V₄Se₄BrCl₃ (space group Cm, no. 8) by HSE06+D3(BJ) (remark: doubtful: the cell and its end members may not have kept one structure) => energy of mixing from VSeBr and VSeCl in the P21/m structure 0.916 meV/atom